rev-vdW-DF2 run on ordered In1.5Ga0.5O3 [R-3], R-3 order with 12% unlike pairs (remark: doubtful: it includes the strain energy of another functional's geometry) finished: ΔE vs. R3 order = 8.296 meV atom⁻¹
rSCAN run on Al3GaO6 [R-3], R-3 order with 50% unlike pairs (remark: doubtful: it includes the strain energy of another functional's geometry) finished: ΔE vs. R3 order = 3.400 meV atom⁻¹